First-principles data

| Formula | Space group | System | Method | Remark | Result |
|---|---|---|---|---|---|
| Pb₆SiSe₈ | F4̄3m, No. 216 | - | HSE06 | - | V/N 40 Å^3/atom |
| In₅N₂Sb₃ | Imm2, No. 44 | - | PET-OMat-S (machine-learned potential) | - | V/N 24 Å^3/atom |
| ordered Mo₀.₅W₀.₅Pt₂ | C2/m, No. 12 | biaxially strained by -1.6% in the (100) plane | MGGAC | - | D(E) averaged from about 0.2 eV below to about 0.2 eV above E_F 0.534 states/eV per atom |
| BaTeCl₆ | C2, No. 5 | - | HSE06 | - | calculated E_g^dir 2.947 eV |
| lutetium(III) selenide | R3̄m, No. 166 | constrained to the Lu₂S₃ lattice | rev-vdW-DF2 | - | average electron effective mass 0.30 mₑ |
| KLa₂NbO₆ | C2/m, No. 12 | - | PBEsol | - | E_f -3.1 eV atom⁻¹ |
| Ca₂AsI | P3m1, No. 156 | +1.12% shear, axes [0001] and [11̄00] | r²SCAN | - | calculated band gap 2.3 eV |
| Nb₃VMoC₅ | Cm, No. 8 | - | HSE06 | - | E_f -0.5 eV atom⁻¹ |
| Fe₃Co₄Mn₃ | P3m1, No. 156 | constrained to the Fe₃Co₄Pd₃ lattice | HSE06 | - | D(E) averaged from about 0.2 eV below to about 0.2 eV above E_F 0.293 states/eV per atom; spin polarization P close to the Fermi level -18.69 %; maximum spin magnetic moment on a single atom 3.963 μ_B |
| ordered Al₀.₅Ga₀.₅SbO₄ | Cm, No. 8 | - | MACE-MPA-0 (machine-learned potential) | without LO-TO splitting | highest Γ-point phonon frequency 895 cm^-1 |
| zeta′-Au₅Sn | - | +4.5% shear, axes [0001] and [11̄00] | PBEsol | doubtful: two programs disagree under PBEsol | index of refraction n for 193 nm light 1.584 |
| Mn4Pd3Ni | I4/mmm | on the lattice of Mn4Co3Ni | HSE06 | - | D(E) averaged from about 0.2 eV below to about 0.2 eV above E_F 0.299 states/eV per atom; spin polarization P close to the Fermi level -29.91 %; maximum spin magnetic moment on a single atom 4.041 μ_B |